Simulation summary

| formula | system | theory | remark | energy change on adsorption of the intact molecule (negative if bound) [eV] |
|---|---|---|---|---|
| OH-terminated amorphous SiO2 (4.1 OH nm⁻²) | (cyclopentadienyl)tris(dimethylamido)hafnium adsorbed on a full inhibitor layer of trimethoxy(phenyl)silane (bound by SiPh(OMe)3 + H* → SiC8H11O2* + CH4O; 2.1 per nm²), 1.45 nm² of surface per supercell | rev-vdW-DF2//r2SCAN+rVV10 | not checked against measurements; one patch of a glass that a learned potential made; the slab has a lower form | -0.68 |